orthorhombic MgY$_3$Pd$_2$CuAl$_2$ (Amm2) / PET-MAD-S 1.6 (machine-learned potential) (remark: without LO-TO splitting) / top optical phonon 265 cm-1
Mg2NiCu (Fm-3m) / MACE-MPA-0 (machine-learned potential) (remark: without LO-TO splitting) / top optical phonon 272 cm-1
Ca2Ti2SnO8 (C2/m) / SevenNet-0 (machine-learned potential) (remark: without LO-TO splitting) / top optical phonon 642 cm-1
monoclinic Cu$_2$HfSe$_3$ (P2$_1$/m) / rVV10 (remark: without LO-TO splitting) / top optical phonon 241 cm-1
Co2Ni3Cu (P-3m1) / EAM (force field) (remark: without LO-TO splitting) / top optical phonon 313 cm-1
Co2AuSn4 (R-3m) / GGA-PBEsol (remark: without LO-TO splitting) / top optical phonon 209 cm-1
tetragonal CoPt$_2$Pd$_2$ (I4/mmm) / GGA-PBEsol (remark: without LO-TO splitting) / top optical phonon 255 cm-1
orthorhombic Nb$_2$Pt$_3$ (Immm) / PET-MAD-S 1.6 (machine-learned potential) (remark: without LO-TO splitting) / top optical phonon 207 cm-1